Compound  Symmetry  System  Theory  Remark  ω_max(Γ) [1/cm]
SmIr2Si2  I4/mmm  -  GGA-PBEsol  without LO-TO splitting  445
Pd₂In₃  P-3m1  -2.4% uniaxial strain along [0001]  r²SCAN  doubtful: the k-mesh, or the interpolation on it, may be too coarse; without LO-TO splitting  198